iridium dinitride(010) surface [P2₁/c, no. 14], 9.8 Å thick / HSE06 (remark: doubtful: the k-mesh, or the interpolation on it, may be too coarse) / vacuum work function 4.83 eV
Cu₂C₃S₃ [P-1, no. 2], carbon-site germanium (Ge_C) (site 3 of 3), site fraction 1/12 / PBEsol (remark: doubtful: the average over energy may be far from the value at the Fermi level itself, and can even change the other way) / N(E) within ~0.4 eV of EF 0.222 states/eV per atom
ruthenium monoboride(10-10) surface [P6₃/mmc, no. 194], 7.4 Å thick / HSE06 / N(E) within ~0.2 eV of EF 0.335 states/eV per atom
La6In2N, (111) film, about 12 Å thick (on the ordered crystal's own axes), with Fe for the outermost In / r²SCAN / vacuum work function 3.24 eV
CsLaTe₂ [R3m, no. 160] / SevenNet-0 (machine-learned potential) (remark: without LO-TO splitting) / top zone-centre optical mode 114 cm-1
LaRuIn [P31m, no. 157], neutral vacancy on the ruthenium sublattice (V_Ru) (next to 3 In and 6 La), calculated in a cell of 27 atoms / r²SCAN / N(E) within ~0.4 eV of EF 0.750 states/eV per atom
Sr3Sn2O7 [Cmcm], Bi substituting for Sr (5-fold site), 1 in 6 / HSE06 / calculated maximum gap around the Fermi energy 3.382 eV / calculated E_LUMO − E_HOMO 0.000 eV
HfTa₂Nb₂C₅ [R-3m, no. 166], tantalum-site titanium (Ti_Ta), site fraction 1/8 / SevenNet-l3i5 (machine-learned potential) / ΔE_sub -0.90 eV
Ta₂NbN₃ [Amm2, no. 38], nitrogen-site oxygen (O_N) (next to 6 Ta), O doping level: 16.7% / MS2 / N(E) within ~0.4 eV of EF 0.289 states/eV per atom
Sc₄IrAu₂In [C2/m, no. 12] / HSE06 / volume 19.5 Å3/atom
TiNiGeSi(100) surface [Pmn2₁, no. 31], 3.8 Å thick / vdW-DF-cx / vacuum work function 4.44 eV
InGa7Sb8 [Cm], Bi substituting for Sb (site 8 of 8), 1 in 24 / mBEEF / calculated E_LUMO − E_HOMO 0.000 eV
rhombohedral bismuth iron oxide, bismuth-site vanadium, site fraction 1/8 / PBEsol / net μ_spin per cell 2 Bohr magnetons / highest spin magnetic moment among all atomic sites 3.500 Bohr magnetons
phi-AgIn₂ [I4/mcm, no. 140], indium-site titanium (Ti_In), site fraction 1/16 / HSE06 (remark: doubtful: the cell isn't fully relaxed) / N(E) within ~0.4 eV of EF 0.366 states/eV per atom / spin polarization around the Fermi energy 4.82 % / net μ_spin per cell 1.749 Bohr magnetons / highest spin magnetic moment among all atomic sites 1.621 Bohr magnetons
YScCSe [P6₃mc, no. 186] / PET-OMat-S (machine-learned potential) / B0 103 GPa
W₂Ru₃Ir₃ [Pm, no. 6], neutral vacancy on the tungsten sublattice (V_W) (site 1 of 2), 32-atom supercell, referenced to the pure elements / HSE06 (remark: doubtful: it includes the strain energy of another functional's geometry) / formation enthalpy 5.50 eV
Mg4Pd3 [R-3], Ag substituting for Pd, 1 in 12 / r²SCAN / ΔE_sub 1.02 eV
BaTi₄S₈ [R-3m, no. 166], sulfur-site selenium (Se_S) (site 1 of 2), Se doping level: 3.12% / HSE06 / N(E) within ~0.4 eV of EF 0.369 states/eV per atom
IrRhNi2 [I-4m2], Au substituting for Rh, 1 in 9 / r²SCAN / N(E) within ~0.4 eV of EF 1.320 states/eV per atom
Mg₂CdZnO₄(11-20) surface [P3m1, no. 156], 6.7 Å thick / HSE06 / ⟨dNN⟩ 1.936 Å / vertical distance between the film's topmost and bottommost nuclei 5.494 Å / smallest interatomic separation 1.863 Å
Rb₄Al₂InGa₃ [Cm, no. 8] / PET-OMat-S (machine-learned potential) / B0 17 GPa
ordered Hf₀.₅Zr₁.₅S₃(010) surface [C2/m, no. 12], 10.7 Å thick / r²SCAN / N(E) within ~0.2 eV of EF 0.484 states/eV per atom
La₂In(001) surface [Pnma, no. 62], 19.5 Å thick / r²SCAN / vacuum work function 3.22 eV
K₂SCl₄Br₂ [I4/m, no. 87] / LDA (remark: doubtful: it includes the strain energy of another functional's geometry) / ΔEf -1.19 eV per atom